Compound & Symmetry & observed & Method & Formation energy [eV/atom] \\
\hline
barium silicide (BaSi$_{2}$) & Pnma & formation enthalpy = -36.6 kcal/mol (298 K) & r2SCAN & -0.46 \\